DFT results

formula; space group; functional; result
Ba2SrAu3O6; C2/m; SevenNet-0 (machine-learned potential); "G_VRH 10.04 GPa; E_VRH 28.19 GPa; maximum phonon frequency at Γ (simulation cell) 542.4 cm-1; mixing enthalpy with respect to R-3m BaAuO2 and R-3m SrAuO2 -0.633 meV/atom; ν_VRH 0.404; longitudinal acoustic velocity (polycrystalline average) 3.135 km s⁻¹"
Ba8ZnCd3; C2/m; PET-MAD-S 1.6 (machine-learned potential); "G_VRH 9.28 GPa; E_VRH 22.94 GPa; maximum phonon frequency at Γ (simulation cell) 94.04 cm-1; mixing enthalpy with respect to I4/mmm Ba2Zn and I4/mmm Ba2Cd 4.218 meV/atom; ν_VRH 0.236; longitudinal acoustic velocity (polycrystalline average) 2.428 km s⁻¹"
Rb6Cl2IBr3; C2; MACE-MPA-0 (machine-learned potential); "G_VRH 6.34 GPa; E_VRH 16.21 GPa; maximum phonon frequency at Γ (simulation cell) 111.7 cm-1; mixing enthalpy with respect to Immm Rb3ClBr2 and Immm Rb3ClI2 2.348 meV/atom; ν_VRH 0.278; longitudinal acoustic velocity (polycrystalline average) 2.572 km s⁻¹"
V3WRu2; P4/mmm; PET-OMAD-S (machine-learned potential); "G_VRH 95.02 GPa; E_VRH 252.7 GPa; C11 365.4 GPa; C12 197.7 GPa; C13 178.1 GPa; C33 386.6 GPa"